{"formula": "hydroxylated monoclinic HfO2(-111), with 2.3 terminal OH and 2.3 bridging OH per nm²", "case": "reaction C3H9OSi* + H* → C3H10OSi at a full inhibitor layer of (dimethylamino)trimethylsilane (bound by SiMe3(NMe2) + H* → SiC3H9* + C2H7N; 3.1 per nm²), 1.31 nm² cell", "xc": "rev-vdW-DF2//r²SCAN+rVV10", "remark": "r2SCAN+rVV10 missed its lab check on layers' densities and losses", "reaction energy to the adsorbed products [eV]": 0.58, "reaction energy including product desorption [eV]": 1.66, "reaction energy for desorption of the gaseous product [eV]": 1.08}
{"formula": "(2×1)-O/Mo(110) with 1/2 ML of O at 3-fold sites", "case": "reaction [C4H9S]* + MoO2Cl2 → Cl* + [C4H9S]MoO2Cl at a full inhibitor layer of butanethiol (bound by BuSH → C4H9S* + ½ H2; 5.0 per nm²), 1.82 nm² cell", "xc": "r²SCAN+rVV10", "remark": "not checked against measurements", "reaction energy before product desorption, relative to the separated reactants [eV]": 0.49}